| crystal | symmetry | method | remark | formation energy per atom [eV atom⁻¹] | experiment |
|---|---|---|---|---|---|
| Ta₂Se₅ | Cmmm, orthorhombic | PBE | - | -0.38 | - |
| zirconium(III) nitride (ZrN) | P6₃/mmc, hexagonal | PBEsol | - | -1.93 | ZrN (Fm-3m): formation enthalpy -87 kcal/mol, or -1.89 eV/atom (298 K) |
| Hg2PF | R3m | PBE | - | -0.39 | - |
| GeSi5 | Imm2 | PET-OMat-S (machine-learned potential) | - | 0.01 | - |
| LiSbTe₂ | R3m, rhombohedral | PET-MAD-S 1.6 (machine-learned potential) | - | -0.39 | - |
| Pt₃NiGeSi₃ | Pm, monoclinic | r²SCAN+rVV10 | doubtful: it includes the strain energy of another functional's geometry | -0.59 | - |
| TlGaSeTe | P6₃mc, hexagonal | PBE+D3 | doubtful: it includes the strain energy of another functional's geometry | -0.24 | - |
| SnZn₂Se₃ | Immm, orthorhombic | LDA | - | -0.38 | - |